crystal  symmetry  method  remark  vt (polycrystal) [km s⁻¹]  θD^el [K]
CoAg2Sr2O2Se2  I4/mmm  r²SCAN  -  2.449  308.7
B4N3P  Amm2  vdW-DF2  -  8.535  1416
NiPdCo4  P-6m2  GGA-PBEsol  -  3.302  489.8
Ti2BiNaO6  C2/m  HSE  -  2.986  398.5
GaFeMo2N  P4/mmm  GGA-PBEsol  -  3.699  531.5
NaCl-type ZrS  -  GGA-PBEsol  -  3.069  396.7
HfAg2BaSe4  I222  r²SCAN  -  1.336  146.5
AuPt4CrP  P4/mmm  GGA-PBEsol  -  1.910  259.4
Al4Ni2CoIr  Fmmm  PET-OMat-S (machine-learned potential)  -  2.814  405.6
Zn2SbV3O8  R-3m  GGA-PBEsol  not the ground state  3.198  477.9
Sr4MgZn3Ge4  C2/c  PET-OMat-S (machine-learned potential)  -  2.451  272.8
ordered Sr0.5Ca0.5Bi3  Amm2  MACE-MPA-0 (machine-learned potential)  -  1.050  111.2
AsNi2GaO6  R3  r²SCAN  -  3.885  609.7
Rb2Hg3Ti2S8  P-1  GGA-PBEsol  -  1.117  125.7
CoNi5In2  I4/mmm  HISS  doubtful: the cell isn't fully relaxed  2.199  302.1
LuLaRb2Te4  P2/m  r²SCAN  -  1.786  174.2